First-principles data

WC predicts that Ga5P2Bi3 (Imm2) has an average DOS within approximately ±0.2 eV of the Fermi level of 0.078 states/eV per atom.

PBE predicts that Mn3FeP4 (Pm) (-0.75% biaxial strain in the (010) plane) has an average DOS within approximately ±0.2 eV of the Fermi level of 0.598 states/eV per atom, an electron spin polarization in an energy window around EF of -55.00 %, a maximum spin magnetic moment on a single atom of 1.475 Bohr magnetons, an E_strain of 1.492 meV per atom and an avg. in-plane stress (+ = tension) of -2.755 GPa.

PBE gives TiMoAlC (P-3m1) (under biaxial strain of +3% in the (0001) plane, other dimensions fixed) an average DOS within approximately ±0.2 eV of the Fermi level of 0.304 states/eV per atom.

revPBE gives Ge2SbGaTe5 (P3m1) an average DOS within approximately ±0.2 eV of the Fermi level of 0.278 states/eV per atom.

PBE predicts that RuCo2Si6 (P-3m1) (at p = 20 GPa) has an average DOS within approximately ±0.2 eV of the Fermi level of 0.311 states/eV per atom.

PBE gives Fe3Ni5Zn2 (P4/mmm) (biaxial ε∥ = +1.5%, (001) plane) an average DOS within approximately ±0.2 eV of the Fermi level of 0.632 states/eV per atom, an electron spin polarization in an energy window around EF of -42.90 %, a maximum spin magnetic moment on a single atom of 2.708 Bohr magnetons, an E_strain of 2.756 meV per atom and an avg. in-plane stress (+ = tension) of 2.727 GPa.

LDA gives HfZrMo2C4 (C2/m) an average DOS within approximately ±0.2 eV of the Fermi level of 0.329 states/eV per atom.

PBE predicts that TaHfCN (Pmm2) has an average DOS within approximately ±0.2 eV of the Fermi level of 0.625 states/eV per atom.

vdW-DF-cx predicts that WPI (P-6m2) has an average DOS within approximately ±0.2 eV of the Fermi level of 0.534 states/eV per atom.

PBE+SOC predicts that YZr (P-6m2) has an average DOS within approximately ±0.2 eV of the Fermi level of 1.500 states/eV per atom and an average Fermi velocity of 2.537 10⁵ m/s.

LAK gives In2GaSe3 (Immm) (keeping the In2GaTe3 lattice) an average DOS within approximately ±0.2 eV of the Fermi level of 0.302 states/eV per atom.

PBEsol predicts that CrPAs (C2/m) has an average DOS within approximately ±0.2 eV of the Fermi level of 0.266 states/eV per atom.

PBEsol predicts that MgCu2 (I4/mmm) has an average DOS within approximately ±0.2 eV of the Fermi level of 0.335 states/eV per atom and an average Fermi velocity of 9.850 10⁵ m/s.

revPBE+D3(BJ) predicts that Ba2InBi (Amm2) has an average DOS within approximately ±0.2 eV of the Fermi level of 0.620 states/eV per atom and an average Fermi velocity of 3.130 10⁵ m/s.

PBE predicts that Zn3As2 (Pn-3m) (at p = 4 GPa) (remark: doubtful) has an average DOS within approximately ±0.2 eV of the Fermi level of 0.163 states/eV per atom.

PBE predicts that InGaAsSb (P3m1) (biaxial ε∥ = -2.4%, (0001) plane) has an average DOS within approximately ±0.2 eV of the Fermi level of 0.144 states/eV per atom, an E_strain of 10.66 meV per atom and an avg. in-plane stress (+ = tension) of -2.361 GPa.

r2SCAN gives Ti7V (P-6m2) (biaxial ε∥ = +2%, (0001) plane) an average DOS within approximately ±0.2 eV of the Fermi level of 1.204 states/eV per atom.

PBEsol gives MgZnCu (Imma) an average DOS within approximately ±0.2 eV of the Fermi level of 0.231 states/eV per atom.

PBE predicts that PtNiGeSi (Pmn2_1) (-1.5% [010] uniaxial strain) has an average DOS within approximately ±0.2 eV of the Fermi level of 0.262 states/eV per atom.

PBEsol+SOC predicts that Ni3Sb (P6_3/mmc) has an average DOS within approximately ±0.2 eV of the Fermi level of 0.773 states/eV per atom.

PBE predicts that Ce4AuCdCu2 (Pmmm) has an average DOS within approximately ±0.2 eV of the Fermi level of 2.205 states/eV per atom.

LDA (VWN) predicts that WMo2 (P-3m1) (+3% [0001] uniaxial strain) has an average DOS within approximately ±0.2 eV of the Fermi level of 0.577 states/eV per atom and an average Fermi velocity of 7.429 10⁵ m/s.

PBEsol predicts that TaVC (P-3m1) has an average DOS within approximately ±0.2 eV of the Fermi level of 0.383 states/eV per atom.

PBEsol gives Na2Mg2GeSe (Pmm2) an average DOS within approximately ±0.2 eV of the Fermi level of 0.247 states/eV per atom.